Simulation summary

| Formula | System | Theory | Distance of the struck atom from its site (at 3.71 fs) [Å] | Distance of the struck atom from its site (at 5.7 fs) [Å] | Distance of the struck atom from its site (at 7.94 fs) [Å] | Distance of the struck atom from its site (at 12.21 fs) [Å] | Distance of the struck atom from its site (at 17.41 fs) [Å] | Distance of the struck atom from its site (at 26.64 fs) [Å] |
|---|---|---|---|---|---|---|---|---|
| WS2 | S primary knock-on atom (PKA), 2H polytype, bonded to 3 W, 150-atom cell at 0 K, at r2SCAN+rVV10's lattice, kicked along [0.7 0.3 -1 0.48], 31° from pointing at a bonded neighbour, on a line that passes 0.8 Å from the S atom 4.4 Å ahead, one trajectory after a recoil of 56.3 eV | r²SCAN molecular dynamics | 0.67 | 1.01 | 1.33 | 1.85 | 2.47 | 3.43 |